Simulation summary

Measurements on ZrN (Fm-3m) find a work function of 3.9 eV. At the LDA level, the (10-10) surface of ZrN (zirconium mononitride) (space group No. 194) (5.5 Å film) shows a work function of 3.7 eV.
At the LDA level, a (11-20) film of MgSiAs2 (about 10 Å thick (on the ordered crystal's own axes), with Bi for the outermost As) shows an IP of 4.6 eV.
At the r²SCAN level, the (110) surface of beta1-Cu3Al (space group Fm-3m) (6.2 Å film) shows a density of states within about 0.2 eV of the Fermi energy of 0.309 states/eV per atom.
At the r2SCAN+rVV10 level, a S-on-I substitution (site 2 of 3) in a sheet of Mg4I3Br5 (16.7% S) shows a total spin magnetic moment of the cell of 1 μ_B and a largest on-site spin moment of 0.434 μ_B.
According to r²SCAN, SmMn2Si2 (space group I4/mmm) (under -3% of biaxial strain in the (001) plane (on the ordered crystal's own axes)) has a largest on-site spin moment of 5.121 μ_B.
According to PBEsol, the (001) surface of CdSnO3 (cadmium metastannate) (space group No. 12) (14.4 Å film) has an electron affinity χ of 6.5 eV.
At the PBEsol level, a film, in (110) orientation, of MgSiN2 (magnesium silicon nitride) (about 10 Å thick (on the ordered crystal's own axes), with Ge for the outermost Mg) shows an electron affinity χ of 3.4 eV.
According to PBE, the (010) surface of NiSb2 (nickel diantimonide) (space group No. 58) (15.9 Å film) has a work function of 4.4 eV.